First-principles data

* ScZr3Cu4 in I4/mmm, I4/mmm order with 50% unlike pairs: PET-OMat-S (machine-learned potential) mean atomic volume 17.3 Å3/atom
* Ir5Ni3 intermetallic in I-4m2, (001) biaxial strain, ε = -1.6%: HSE06 mean atomic volume 12.6 Å3/atom